| Formula | Space group | Case | observed | Method | Remark | Result |
|---|---|---|---|---|---|---|
| tetragonal niobium aluminum nitride NbAlN | P4/nmm | - | - | r²SCAN | - | density ρ 6.061 g/cm3; average distance from each atom to its closest neighbor 2.210 Å; a 3.055 Å; lattice constant c 7.862 Å; average first-shell bond length around the Al site 2.218 Å |
| SrPbMo2O8 | I-4 | on the lattice of CaPbMo2O8 | - | HSE | - | calculated band gap 4.03 eV |
| tetragonal scandium nickel indium nitride ScNi$_2$InN | P4/mmm | - | - | PET-OMat-S (machine-learned potential) | - | Hill-averaged shear modulus G$_H$ 54.94 GPa; E$_{Hill}$ 145.0 GPa; elastic modulus C$_{11}$ 180.9 GPa; elastic modulus C$_{12}$ 126.1 GPa; elastic modulus C$_{13}$ 71.47 GPa; elastic modulus C$_{33}$ 317.2 GPa |
| monoclinic strontium bismuth tantalum oxide Sr$_2$BiTaO$_6$ | C2/m | - | - | GGA-PBEsol | - | transverse elastic wave velocity in the polycrystal 2.640 km s⁻¹; Debye temperature from elastic wave velocities 360.2 K |
| Pb3Hg2S4Te | R3m | at 2 GPa | - | GGA-PBEsol | - | N(E) within ~0.2 eV of E$_F$ 0.104 states/eV per atom |
| rock-salt OZn | Fm$\bar{3}$m | uniaxially strained by -0.5% along [111] | unstrained OZn (wurtzite, P63mc): electron mass = 0.28 m_e (isotropic) | HSEsol | - | CBM effective mass 0.22 mₑ |
| tetragonal indium palladium telluride InPd$_6$Te | P4/mmm | - | - | optB88-vdW | - | N(E) within ~0.2 eV of E$_F$ 0.574 states/eV per atom |
| monoclinic CsI$_2$KO$_{12}$Ti$_2$ | C2 | ε$_{biax}$ = +0.8% in the (001) plane | - | r²SCAN | - | atomic volume 16.7 Å^3/atom |
| triclinic C$_8$H$_5$IN$_2$O$_6$ | P$\bar{1}$ | - | - | rVV10 | without LO-TO splitting | highest Γ-point phonon frequency 3135 cm^-1 |
| MnRh | Pm-3m | spins up-up-down | - | HSE | - | calculated band gap 0.00 eV |
| triclinic C$_4$H$_{12}$Br$_6$O$_4$Ta$_2$ | P$\bar{1}$ | ε$_{biax}$ = -1.5% in the (001) plane | - | DD-RSH-CAM | - | calculated band gap 5.03 eV |
| orthorhombic CGe$_2$Si$_2$ | Imm2 | at 8 GPa | - | GFN1-xTB (tight binding) | - | N(E) within ~0.2 eV of E$_F$ 0.111 states/eV per atom |
| tetragonal LaOSe$_2$Te | P4/nmm | ε$_{biax}$ = +0.75% in the (001) plane | - | HSE | - | calculated band gap 0.00 eV |
| hexagonal C$_2$GaPbSc$_4$ | P$\bar{6}$m2 | - | - | HSE | - | E$_f$ -0.73 eV per atom |
| triclinic zirconium tin platinum selenide ZrSnPt$_2$Se$_8$ | P1 | - | - | rev-vdW-DF2 | - | atomic volume 23.6 Å^3/atom |
| trigonal scandium titanium tin nitride Sc$_3$TiSn$_2$N$_2$ | P3m1 | ε$_{biax}$ = +0.8% in the (0001) plane | - | r²SCAN | - | N(E) within ~0.2 eV of E$_F$ 0.396 states/eV per atom; elastic strain energy 1.883 meV/atom; average of the two in-plane principal stresses (tension taken as positive) 2.211 GPa |
| tetragonal Ru$_2$NiAl$_3$ intermetallic | P4/mmm | with the lattice vectors of Fe$_2$NiAl$_3$ | - | GGA-PBEsol | - | calculated band gap 0.00 eV |
| orthorhombic niobium palladium silicide Nb$_3$Pd$_4$Si$_4$ | Immm | - | - | HSE12s | - | N(E) within ~0.4 eV of E$_F$ 0.399 states/eV per atom |
| rhombohedral As | - | ε$_{biax}$ = +1.2% in the (0001) plane | - | r²SCAN+D3(BJ) | - | out-of-plane strain ε$_⊥$ for the (0001) orientation -1.771 % |
| Ce-Ag-In compound CeAg2In | Fm-3m | - | ordered moment = 0.95 μB (L21 Heusler, for Ce, 2 K, neutron diffraction) | LDA | - | N(E) within ~0.4 eV of E$_F$ 2.630 states/eV per atom; degree of spin polarisation around E$_F$ 40.57 %; maximum site-projected spin moment 0.496 μB |
| monoclinic strontium copper chromium sulfide SrCuCrS$_3$ | P2$_1$/m | AFM ↑↓↑↓ | - | LDA | - | maximum site-projected spin moment 2.798 μB; magnetic energy difference ΔE vs. the FM-start calculation 18.09 meV per Cr atom |
| CH4N2Se | Pnma | - | - | HSE06+D3 | - | CBM effective mass 1.37 mₑ |
| cubic ZrMo$_3$ intermetallic | Fm$\bar{3}$m | with the lattice vectors of TiMo$_3$ | - | EAM (force field) | - | Hill-averaged shear modulus G$_H$ 108.0 GPa; E$_{Hill}$ 286.6 GPa; elastic modulus C$_{11}$ 411.2 GPa; elastic modulus C$_{12}$ 210.1 GPa; elastic modulus C$_{44}$ 113.2 GPa; ν$_H$ 0.328 |
| rhombohedral B$_2$Ba$_2$CdO$_6$ | R$\bar{3}$m | - | - | SOGGA | - | hole effective mass (harmonic mean over directions) 1.361 mₑ |